Simulation summary

BaSrHfSe4 [Pm]
functional: HSE06
average distance between Ba and its 6 nearest neighbours: 3.305 angstrom
average distance between Sr and its 6 nearest neighbours: 3.287 angstrom

Sr2BaCd3Pb2Te8 [C2/m]
functional: r²SCAN
average distance between Ba and its 6 nearest neighbours: 3.339 angstrom
average distance between Cd and its 6 nearest neighbours: 3.144 angstrom

Ba2Sr2PBr5 [Immm]
functional: HSE06
average distance between Ba and its 6 nearest neighbours: 3.289 angstrom

BaCa5As6 [Amm2]
functional: r²SCAN
average distance between Ba and its 6 nearest neighbours: 3.185 angstrom